Ca2RuIrO6 (#12) by MS2 (remark: doubtful: it includes the strain energy of another functional's geometry) -> ΔH_mix relative to CaIrO3 (Cmcm) and CaRuO3 (Cmcm) -16.21 meV per atom